First-principles data

1. zinc-blende InSb (F-43m), Be on In's site: r²SCAN+rVV10 with HSE06 band edges (remark: this method missed its lab check) most positive thermodynamically stable charge state 0.00 e, lowest stable defect charge state -1 e
2. beta-SiC, Au at an interstitial site (Au_i): DD-RSH-CAM (remark: a lower state may be missing; a charge may not be stable; the guest may have taken a host atom's site; this method missed its lab check) most positive thermodynamically stable charge state 3 e
3. Ge4Se3S (P-1, #2), Ag at an interstitial site (Ag_i), ordered alloy: DD-RSH-CAM (remark: a lower state may be missing; this method missed its lab check) most positive thermodynamically stable charge state 1 e, lowest stable defect charge state -1 e
4. magnesium zinc selenide MgZn3Se4 (P-43m, #215), Ag-for-Mg substitution (AgMg), ordered alloy: r²SCAN with HSE06 band edges (remark: a further charge may be stable; this method missed its lab check) most positive thermodynamically stable charge state 0.00 e, lowest stable defect charge state -1 e